Calculated properties

Compound; Space group; System; Method; Remark; Result
wurtzite GaN; P63mc; N on Ga's site, charge -2, spin 1, about C1 symmetry, nucleus: Ga with 4 N at 1.91 to 1.95 Å, 4.51 Å from the atom with the most spin; r2SCAN on HSE06 geometries; "the state is in doubt; the ground state is unsure"; "quadrupole coupling eQVzz/h of ⁶⁹Ga 8.10 MHz; net spin on the atom (in its Voronoi cell) 0.003 electrons"
monoclinic Ga2O3; -; Ag_Ga, charge +1, spin 1/2, on the Ga site with 6 O at a mean 2.00 Å, about C1 symmetry, nucleus: Ga with 6 O at 1.91 to 2.13 Å, 1.95 Å from the atom with the most spin; HSE06; -; "quadrupole coupling eQVzz/h of ⁶⁹Ga 8.35 MHz; field-gradient asymmetry η 0.09; net spin on the atom (in its Voronoi cell) -0.002 electrons; net s spin on the atom (in its PAW sphere) -0.002 electrons; net p spin on the atom (in its PAW sphere) -0.002 electrons; net d spin on the atom (in its PAW sphere) 0.001 electrons"